First-principles data

Calculations on TaNbZn4Tl2 (space group No. 123) (-1% biaxial strain in the (110) plane) with PET-OMat-S (machine-learned potential) yield an energy relative to the unstrained cell of 2.151 meV/atom and a mean in-plane stress, positive in tension of -2.011 GPa. Calculations on Zn2TiO4 (space group No. 95) (+0.75% biaxial strain in the (001) plane) with rigid-ion Morse (force field) yield an energy relative to the unstrained cell of 0.742 meV/atom and a mean in-plane stress, positive in tension of 1.499 GPa. Calculations on Zr2N2O (space group I4/mmm) (+1% biaxial strain in the (100) plane) with PET-OMat-S (machine-learned potential) yield an energy relative to the unstrained cell of 1.778 meV/atom and a mean in-plane stress, positive in tension of 1.590 GPa. Calculations on CoPt3Al12 (space group No. 123) (-2.25% biaxial strain in the (001) plane) with GGA-PBEsol (remark: doubtful) yield an energy relative to the unstrained cell of 13.74 meV/atom. Calculations on ZrNiGe4 (space group No. 123) (-1% biaxial strain in the (001) plane) with MACE-MPA-0 (machine-learned potential) (remark: doubtful: it relaxed to a cell whose proportions differ from the given one's by over 8%) yield an energy relative to the unstrained cell of 0.789 meV/atom and a mean in-plane stress, positive in tension of -0.663 GPa. Calculations on Cs2MnF5 (space group No. 123) (+1.5% biaxial strain in the (001) plane, other dimensions held) with PET-OMat-S (machine-learned potential) (remark: not the ground state) yield an energy relative to the unstrained cell of 1.191 meV/atom and a mean in-plane stress, positive in tension of 0.537 GPa. With GGA-PBEsol, we obtain for delafossite InAgO2 (space group R-3m) (+3.38% shear strain between [1-100] and [11-20]) an energy relative to the unstrained cell of 2.625 meV/atom and a shear stress of 1.655 GPa. Calculations on Ta2Nb2SiC2 (space group R3m) (+2.4% biaxial strain in the (0001) plane, other dimensions held) with r²SCAN (remark: doubtful) yield an energy relative to the unstrained cell of 22.90 meV/atom. Calculations on W (space group Im-3m) (-1.5% uniaxial strain along [111]) with PET-OMat-S (machine-learned potential) yield an energy relative to the unstrained cell of 4.245 meV/atom and a uniaxial stress, positive in tension of -5.782 GPa. With PET-MAD-S 1.6 (machine-learned potential), we obtain for TiRh2Al5 (space group No. 8) (-0.8% uniaxial strain along [001]) an energy relative to the unstrained cell of -0.069 meV/atom and a uniaxial stress, positive in tension of -1.450 GPa. With GGA-PBEsol, we obtain for InBr (space group No. 63) (-4.5% biaxial strain in the (010) plane) an energy relative to the unstrained cell of 18.88 meV/atom and a mean in-plane stress, positive in tension of -2.115 GPa. With PET-OMat-S (machine-learned potential), we obtain for Sc2FeVO6 (space group No. 146) (-0.8% biaxial strain in the (0001) plane) an energy relative to the unstrained cell of -6.174 meV/atom and a mean in-plane stress, positive in tension of -2.601 GPa. With GGA-PBEsol, we obtain for In3GaAs4 (space group No. 38) (+3% biaxial strain in the (001) plane) an energy relative to the unstrained cell of 14.13 meV/atom and a mean in-plane stress, positive in tension of 2.628 GPa. Calculations on La5AgS8 (space group No. 82) (+1.6% biaxial strain in the (100) plane, other dimensions held) with GGA-PBEsol yield an energy relative to the unstrained cell of 4.975 meV/atom and a mean in-plane stress, positive in tension of 2.336 GPa. Calculations on CoNiCu3 (space group No. 44) (+5.4% shear strain between [001] and [010]) with EAM (force field) yield an energy relative to the unstrained cell of 10.00 meV/atom and a shear stress of 5.115 GPa. With PET-MAD-S 1.6 (machine-learned potential), we obtain for Nb2Co3Al3 (space group No. 99) (+2.25% uniaxial strain along [110]) an energy relative to the unstrained cell of 5.688 meV/atom and a uniaxial stress, positive in tension of 5.735 GPa. With PET-MAD-S 1.6 (machine-learned potential), we obtain for BaSrNiSbO6 (space group No. 216) (+2% biaxial strain in the (001) plane) an energy relative to the unstrained cell of 7.082 meV/atom and a mean in-plane stress, positive in tension of 4.505 GPa. Calculations on α-PbO2-type GeO2 (-3% biaxial strain in the (010) plane, other dimensions held) with LDA yield an energy relative to the unstrained cell of 32.09 meV/atom and a mean in-plane stress, positive in tension of -20.00 GPa. With LDA, we obtain for InGaPAs (space group No. 8) (+1% uniaxial strain along [001]) an energy relative to the unstrained cell of 0.732 meV/atom and a uniaxial stress, positive in tension of 0.979 GPa. With CHGNet 0.3.0 (machine-learned potential), we obtain for Au2InGa2 (space group No. 194) (+3% uniaxial strain along [0001], other dimensions held) an energy relative to the unstrained cell of 3.410 meV/atom and a uniaxial stress, positive in tension of 1.510 GPa. With r²SCAN, we obtain for SnSiO4 (space group No. 9) (+4.5% shear strain between [001] and [010]) an energy relative to the unstrained cell of 0.520 meV/atom and a shear stress of 0.262 GPa. Calculations on GeSiO4 (space group No. 113) (-1.6% biaxial strain in the (100) plane) with MACE-MPA-0 (machine-learned potential) yield an energy relative to the unstrained cell of 6.861 meV/atom and a mean in-plane stress, positive in tension of -7.783 GPa. With EAM (force field), we obtain for NiAgCu6 (space group No. 25) (+2% biaxial strain in the (010) plane) an energy relative to the unstrained cell of 6.066 meV/atom and a mean in-plane stress, positive in tension of 3.528 GPa. Calculations on TiCo7 (space group No. 187) (+0.75% biaxial strain in the (0001) plane) with MEAM (force field) yield an energy relative to the unstrained cell of 1.411 meV/atom and a mean in-plane stress, positive in tension of 2.599 GPa. With PET-OMat-S (machine-learned potential), we obtain for Cs2PdS2 (space group No. 36) (-2.4% biaxial strain in the (100) plane) an energy relative to the unstrained cell of 7.064 meV/atom and a mean in-plane stress, positive in tension of -1.598 GPa. With SevenNet-l3i5 (machine-learned potential), we obtain for KNaSrCaI6 (space group R3) (-2% uniaxial strain along [11-20]) an energy relative to the unstrained cell of 0.587 meV/atom and a uniaxial stress, positive in tension of -0.208 GPa. With PET-MAD-S 1.6 (machine-learned potential), we obtain for SnNb2O6 (space group C2/c) (+1.5% biaxial strain in the (001) plane) an energy relative to the unstrained cell of 3.660 meV/atom and a mean in-plane stress, positive in tension of 2.949 GPa. Calculations on U2RuGa8 (space group P4/mmm) (+2.4% uniaxial strain along [001]) with HSE06 (remark: not the ground state; doubtful) yield an energy relative to the unstrained cell of 4.932 meV/atom and a uniaxial stress, positive in tension of 3.498 GPa. With r²SCAN, we obtain for BaTiO3 (space group Amm2) (+4.5% shear strain between [010] and [100]) an energy relative to the unstrained cell of 10.20 meV/atom and a shear stress of 5.577 GPa. With GGA-PBEsol, we obtain for Ga2BPAs2 (space group No. 44) (+1% biaxial strain in the (001) plane) an energy relative to the unstrained cell of 1.605 meV/atom and a mean in-plane stress, positive in tension of 1.539 GPa. Calculations on Cu2HgSiO4 (space group No. 31) (-2.25% uniaxial strain along [010], other dimensions held) with optB88-vdW yield an energy relative to the unstrained cell of 2.157 meV/atom and a uniaxial stress, positive in tension of -2.436 GPa. With PET-OMat-S (machine-learned potential), we obtain for Fe3Co4Pd (space group Pm) (-0.75% biaxial strain in the (001) plane) an energy relative to the unstrained cell of 0.476 meV/atom and a mean in-plane stress, positive in tension of -0.863 GPa.